Calculated properties

ordered Ge0.1Si0.9 (Imm2) by HLE16 → hole effective mass mh* harmonically averaged over directions 0.230 m_0
Fr2CdTe2 (Ibam) by DFT (PBEsol) (remark: doubtful) → hole effective mass mh* harmonically averaged over directions 1.013 m_0
SrLuAuSTe2 (Cmcm) by DFT (r2SCAN) → hole effective mass mh* harmonically averaged over directions 0.294 m_0
KNa2SbO4 (I-42m) by DFT (LDA) → hole effective mass mh* harmonically averaged over directions 3.538 m_0
ScAlO3 (P21/m) by DFT (PBEsol) (remark: doubtful) → hole effective mass mh* harmonically averaged over directions 2.266 m_0
yttrium niobate (YNbO4) (P2/c) by DFT (LDA) → hole effective mass mh* harmonically averaged over directions 1.716 m_0
InB3N4 (P-4m2) by DFT (PBEsol) (remark: doubtful) → hole effective mass mh* harmonically averaged over directions 0.726 m_0
FrRuCl2F4 (P-1) by HSE12 (remark: not the ground state; doubtful) → hole effective mass mh* harmonically averaged over directions 2.138 m_0